Simulation summary

r²SCAN gives a Br(Ge) center in zinc-blende GeSi (ordered model, q = +1) (remark: rough, as its electronic state depends on the k-points; rough, as an atom is too loosely held to be harmonic) a bond-stretching force constant k between Br and its nearest Si neighbor of 0.5 eV/Å² and a k_stretch(Br–Si) for the 2nd–4th closest Si atoms to Br of -0.2 eV/Å².